{"compound": "K2NaInSb2", "space_group": "Cmce, orthorhombic", "method": "r²SCAN+rVV10", "mean Bader charge (K) [e]": 0.76, "mean Bader charge (Na) [e]": 0.79, "mean Bader charge (In) [e]": 0.32, "mean Bader charge (Sb) [e]": -1.31}
{"compound": "Ca2MnTaO6", "space_group": "P2_1/m, monoclinic", "method": "r²SCAN+U", "electron mass (along b) [m_e]": 0.70, "electron mass (at 39° from the normal to the bc plane) [m_e]": 7.9}
{"compound": "Ag2Cr2TiSe6", "space_group": "P-31m", "method": "r²SCAN", "energy of formation [eV per atom]": -0.76}
{"compound": "LaNiP2", "space_group": "I-4m2, tetragonal", "method": "r²SCAN", "quadrupole coupling size (Ni) [MHz]": 6.16, "highest NQR line (Ni) [MHz]": 3.08, "field gradient Vzz (P) [×10²¹ V/m²]": 7.73, "field gradient's asymmetry (P)": 0.41}
{"compound": "Ti5B2Sb", "space_group": "I4/mcm, tetragonal", "method": "r²SCAN", "energy of formation [eV per atom]": -0.60}
{"compound": "Sr6Bi2Al12O27", "space_group": "R3, rhombohedral", "method": "r²SCAN", "electrons per atom (filled shells, O 2p)": 5.2, "band centre from the valence band top (filled shells, O 2p) [eV]": -2.37}
{"compound": "YAlSe3", "space_group": "Cm", "method": "r²SCAN+rVV10 shifted to the HSE06 gap", "refractive index at long wavelengths": 2.40, "electronic permittivity": 5.77, "refractive index at 589 nm": 2.58, "birefringence at long wavelengths": 0.093, "birefringence at 589 nm": 0.143, "onset of direct absorption at 1 per μm [eV]": 2.52}
{"compound": "AgSbF6", "space_group": "P42/mcm", "method": "r²SCAN shifted to the HSE06 gap", "refractive index at long wavelengths": 1.53, "electronic permittivity": 2.34, "refractive index at 589 nm": 1.55, "birefringence at long wavelengths": 0.011, "birefringence at 589 nm": 0.012, "Abbe number": 44}
{"compound": "Bi3AlO6", "space_group": "Cmc2_1, orthorhombic", "method": "r²SCAN", "hydrostatic bulk modulus [GPa]": 39.1}
{"compound": "TlFePuO6", "space_group": "P-31c, trigonal", "method": "r²SCAN shifted to the HSE06 gap", "refractive index at 589 nm (across c)": 3.21, "refractive index at 589 nm (along c)": 2.45}
{"compound": "Sr3Co2TaO9", "space_group": "C2, monoclinic", "method": "HSE", "theoretical least direct gap [eV]": 1.28, "theoretical band gap with spin-orbit coupling [eV]": 1.18}
{"compound": "NaNi4S2", "space_group": "Cmmm", "method": "r²SCAN", "energy of formation [eV per atom]": -0.47}